{"compound": "NiPt/amorphous HfO2", "method": "r2SCAN with HSE06 band edges", "remark": "a learned potential made the glass; doubtful", "hole barrier [eV]": 3.05}
{"compound": "amorphous Si0.8Ti0.2O1.45N0.36/GaN gate stack", "method": "r2SCAN with hybrid band edges", "remark": "a learned potential made the glass", "hole barrier [eV]": 0.221}